Computed values

With DFT (r2SCAN), we obtain for K4Bi2O (I4/mmm) a variation of reflectance R with polarisation at 633 nm of 68 points.